Computed values

EtSH adsorbed on Ru(0001), with a full layer of H in fcc hollows, intact molecule, surface coverage 0.99 nm^-2
functional: r2SCAN+rVV10
shortest bond from adsorbate S to surface Ru: 3.18 Å